At the HSE06 level, ordered LiSe$_{0.75}$S$_{0.25}$ (#156) (shear strain of +1.8% between the [0001] and [11-20] directions) shows a mean nearest-neighbour (NN) spacing of 2.499 angstrom, a minimum first-shell distance around Li of 2.549 angstrom and a maximum distance from Li to its first-shell neighbors of 2.785 angstrom.

At the PBEsol level, B12AsP (R3m) shows an orientationally averaged electronic relative permittivity ε$_{r}$,∞ of 7.671, a direction-averaged lattice contribution to the thermal conductivity at 300 K of 132.0 W/m-K, a κ$_{lat}$ ⊥ c at 300 K of 139.2 W/m-K, a lattice contribution to the c-axis thermal conductivity at 300 K of 117.6 W/m-K, an average κ$_{L}$ at 300 K (isotopically pure) of 143.4 W/m-K and a zero-frequency electronic refractive index (directional average) of 2.770.

According to HSE06, gamma-FeSi$_{2}$ ((001) biaxial strain, ε$_{∥}$ = +3.6%, ε$_{⊥}$ = 0) (remark: doubtful: differences from other cells or methods may come from unequal k-meshes, smearings or other settings; without LO-TO splitting) has a highest-frequency Γ mode without LO–TO splitting of 288 cm⁻¹.

According to PBEsol, PtCuAg2 (P4mm) has an atomic volume of 14.9 Å3/atom.

According to r2SCAN, CsSbCl6 (R-3) (-2.4% biaxial strain in the (0001) plane) has a strain energy per atom of 2.640 meV atom⁻¹ and an average in-plane stress (σ$_{xx}$ + σ$_{yy}$)/2 (tensile > 0) of -0.631 GPa.

According to HISS, SbAsO$_{4}$ (#109) has a calculated bandgap energy of 3.02 eV.

According to TM, ScAg$_{2}$Zn (#225) has a ΔH$_{f}$ of -0.19 eV per atom.

According to PBEsol, B$_{3}$N$_{2}$P (#119) (+1.5% strain applied along the [100] axis) has a unit-cell edge length c of 11.82 angstrom, a volumetric mass density of 3.294 g/cm3, a mean nearest-neighbour (NN) spacing of 1.671 angstrom, a minimum first-shell distance around P of 1.865 angstrom, a maximum distance from P to its first-shell neighbors of 1.875 angstrom and an average transverse strain of -0.206 %.

According to optB88-vdW, Cd4ZnSe5 (I-4m2) has an atomic volume of 28.3 Å3/atom.

At the r2SCAN level, SrCa$_{3}$Au$_{2}$Sb$_{2}$ (#115) shows a ΔH$_{f}$ of -1.03 eV per atom.

According to HSE06, TaPtRhZn (#119) has a DOS within ~0.2 eV of E$_{F}$ of 0.106 states/eV per atom.

According to PBEsol, Mg$_{2}$ScAg (#123) (remark: doubtful: the cell and its end members may not have kept one structure) has an excess enthalpy over a mechanical mixture of Pm-3m MgSc and Pm-3m MgAg of 20.79 meV atom⁻¹.

At the r2SCAN+D3(BJ) level, AlB$_{2}$P$_{3}$ (#156) (remark: doubtful: it includes the strain energy of another functional's geometry) shows a ΔH$_{f}$ of -0.31 eV per atom.

According to GFN1-xTB (tight binding), ordered InAs$_{0.25}$P$_{0.75}$ (#8) (remark: without LO-TO splitting) has a highest-frequency Γ mode without LO–TO splitting of 335 cm⁻¹.

At the r2SCAN level, InGa$_{2}$P$_{3}$ (#119) ((001) biaxial strain, ε = +2.4%) (remark: without LO-TO splitting) shows a highest-frequency Γ mode without LO–TO splitting of 351 cm⁻¹.

According to MACE-MPA-0 (machine-learned potential), Al2S3 (Pbcn) (remark: without LO-TO splitting) has a highest-frequency Γ mode without LO–TO splitting of 403 cm⁻¹.